Computed values

According to GFN1-xTB (tight binding), MoNbSe4 (P-6m2) has a mean density of states in a window of roughly ±0.2 eV centred on E<sub>F</sub> of 0.806 states/eV per atom.